Computed values

* VWB₄ (vanadium tungsten boride) [Pmmm, No. 47], +1% uniaxial strain along [100]: r2SCAN+SOC atomic volume 8 Å³ per atom
* Cs₂NbVS₄ (cesium niobium vanadium sulfide) [P-6m2, No. 187]: SevenNet-0 (machine-learned potential) bulk modulus 56 GPa
* TiSn₃S₄Te₄ [C2, No. 5], +1.5% biaxial strain in the (100) plane, other dimensions held: PBEsol computed Eg 0.0 eV
* InGa₃Al₄N₈ (indium gallium aluminum nitride) [P3m1, No. 156], +1.5% uniaxial strain along [0001]: PBEsol computed Eg 1.2 eV
* Bi3SbTe6 [R-3m]: r2SCAN+rVV10 atomic volume 35 Å³ per atom
* HfTiW₂Si₂ (hafnium titanium tungsten silicide) [Amm2, No. 38]: HISS mean density of states in a window of roughly ±0.2 eV centred on EF 0.309 states/eV per atom
* intermetallic UCu₂ [Cmcm, No. 63]: optPBE-vdW (remark: doubtful: the cell isn't fully relaxed) mean density of states in a window of roughly ±0.2 eV centred on EF 3.261 states/eV per atom, maximum spin magnetic moment on a single atom 0.000 μ_B
* TiVO4 [I-4m2]: LAK mean density of states in a window of roughly ±0.2 eV centred on EF 0.544 states/eV per atom, spin polarisation in the vicinity of the Fermi level 100 %, maximum spin magnetic moment on a single atom 1.052 μ_B
* Mg₅TaO₆ (magnesium tantalum oxide) [C2/m, No. 12]: r²SCAN ν (Hill average) 0.263, polycrystalline P-wave velocity 7.066 km/s, aggregate shear-wave velocity VS 4.008 km/s, Debye temperature from elastic wave velocities 618.9 K
* LaLu₃As₄ (lanthanum lutetium arsenide) [Cmmm, No. 65]: PBEsol E_f -1.4 eV/atom
* Cr₃WTi₂C₆ (chromium tungsten titanium carbide) [C2/m, No. 12]: PBEsol atomic volume 9 Å³ per atom
* In₂GaTe₂S [P4mm, No. 99], at 4 GPa: LAK mean density of states in a window of roughly ±0.2 eV centred on EF 0.347 states/eV per atom
* intermetallic Y₂Rh₄In₃ [P-3m1, No. 164]: r²SCAN (remark: doubtful: it includes the strain energy of another functional's geometry) E_f -0.7 eV/atom
* ZnAt2 [I-42d]: LDA (remark: doubtful: it relaxed to a cell whose proportions differ from the given one's by over 8%) lowest ω_opt(Γ) (< 0 if imaginary) 32.45 cm^-1
* CrZn [Pm-3m]: LDA total magnetic moment per atom 0.0 Bohr magnetons per atom
* In₂Al₄As₃Bi₃ [P3m1, No. 156]: r²SCAN density ρ 5.633 g/cm^3, ⟨dNN⟩ 2.624 Å, cell parameter a 4.343 Å, c-axis lattice parameter 21.46 Å, Bi-site bond length averaged over the 4 nearest neighbours 2.739 Å
* Hf₆N₆TeS₂ [P-31m, No. 162]: PET-MAD-S 1.6 (machine-learned potential) E_f -1.9 eV/atom
* Nb₂GaC MAX phase, +0.8% uniaxial strain along [11-20]: r²SCAN atomic volume 14 Å³ per atom
* ordered In₀.₅Ga₀.₅Se [P3m1, No. 156]: PBEsol+D3(BJ) computed min. direct gap 0.444 eV
* intermetallic SrPd₃Cu₂ [P6/mmm, No. 191]: SCAN atomic volume 17 Å³ per atom
* CmO₂ [Fm-3m, No. 225], -1.5% biaxial strain in the (111) plane: PBEsol+U (remark: doubtful) computed Eg 0.0 eV
* In₅BP₃Sb₃ [P3m1, No. 156]: SevenNet-0 (machine-learned potential) bulk modulus 47 GPa
* intermetallic CoRhAl [F-43m, No. 216]: PET-OMat-S (machine-learned potential) (remark: without LO-TO splitting) highest-frequency Γ mode without LO–TO splitting 283 cm^-1
* MgZn₂SeTe₂ [P3m1, No. 156]: PET-OMat-S (machine-learned potential) (remark: without LO-TO splitting) highest-frequency Γ mode without LO–TO splitting 297 cm^-1